Simulation summary

Compound	System	Theory	Remark	Ionization potential (IP) on the positive-polarization side [eV]	Ionization potential of the negatively polarized surface [eV]	χ (P⁺ surface) [eV]	Electron affinity (negative polarization face) [eV]	Calculated energy band gap (counting any surface states) [eV]
slab model of the orthorhombic Pca21 ZrO2 (011) surface (free-standing, 8 cation layers)	substitutional N (positive side) and F (negative side) on O sites, 1 of each per 38 Å², polar c-axis	HSE06 on r2SCAN+rVV10 geometries	not checked against measurements; the k-mesh can miss a band edge	6.70	6.68	1.89	1.87	4.81